crystal; case; theory; remark; momentum-transfer cross section (at 100 eV) [Å²]; momentum-transfer cross section (at 300 eV) [Å²]; momentum-transfer cross section (at 1000 eV) [Å²]; momentum-transfer cross section (at 3000 eV) [Å²]
isolated neutral Hg–Hg atom pair; lowest electronic state found, classical scattering, repulsive part of the potential, vs. center-of-mass energy; scalar-relativistic PBE0; not checked against measurements; 6.29; 4.14; 2.42; 1.40
an isolated pair of neutral P and Sr atoms; lowest electronic state found, classical scattering by the repulsive part of the potential, by centre-of-mass energy; scalar-relativistic Hartree-Fock; not checked against measurements; 4.11; 2.37; 1.11; 0.523